First-principles data

r²SCAN+U+rVV10 gives Cl6 Hf1 Mn1 (R-3) a magnetic moment of 0.00 μB per atom.